DFT results

NaAuTe (Cmcm); HSE06; magnetic moment per atom 0.00 μB per atom